RbReN2S in Pbcm, orthorhombic was studied in r²SCAN, where its G-modulus equals 7 GPa and its elastic modulus (E) equals 19 GPa.